| Formula | Case | Method | Remark | ¹³⁷Ba nuclear quadrupole coupling constant [MHz] | N↑ − N↓ in the atom's Voronoi cell [electrons] |
|---|---|---|---|---|---|
| m-hafnium dioxide | Ba-F pair (BaHf–FO), charge 0, spin 1/2, on the O site with 3 Hf at a mean 2.08 Å, about C1 symmetry, nucleus: Ba with 1 F at 2.40 Å and 7 O at 2.40 to 3.25 Å, part of the defect, 4.43 Å from the atom with the most spin | DD-PBE0 on HSE06 geometries | this charge is never the stable one | -114 | 0.023 |